- LaAl3 in Cmcm: r2SCAN reflectivity at 450 nm 59 %, reflectivity at 550 nm 60 %, reflectivity at 633 nm 60 %, reflectivity at 650 nm 60 %
- Sc3O2S2 in C2/m, no. 12: r2SCAN reflectivity at 450 nm 12 %, reflectivity at 550 nm 8 %, reflectivity at 633 nm 10 %, reflectivity at 650 nm 11 %
- FeRhPdCu in F-43m, no. 216: r2SCAN reflectivity at 450 nm 63 %, reflectivity at 550 nm 67 %, reflectivity at 633 nm 65 %, reflectivity at 650 nm 64 %
- Ba7Ru4O15Br2 in R-3m, no. 166: r2SCAN reflectivity at 450 nm 16 %, reflectivity at 550 nm 15 %, reflectivity at 633 nm 12 %, reflectivity at 650 nm 11 %
- Pd2Cu2Ag3 in Cmmm, no. 65: r2SCAN reflectivity at 450 nm 56 %, reflectivity at 550 nm 59 %, reflectivity at 633 nm 64 %, reflectivity at 650 nm 64 %
- Sr3Ga2Ge4 in C2/m, no. 12: r2SCAN reflectivity at 450 nm 43 %, reflectivity at 550 nm 40 %, reflectivity at 633 nm 37 %, reflectivity at 650 nm 36 %
- Rb2BaBi2O7 in I4/mmm: r2SCAN reflectivity at 450 nm 15 %, reflectivity at 550 nm 14 %, reflectivity at 633 nm 14 %, reflectivity at 650 nm 13 %
- Nb2VGa2 in P4/mbm, no. 127: r2SCAN reflectivity at 450 nm 50 %, reflectivity at 550 nm 50 %, reflectivity at 633 nm 51 %, reflectivity at 650 nm 52 %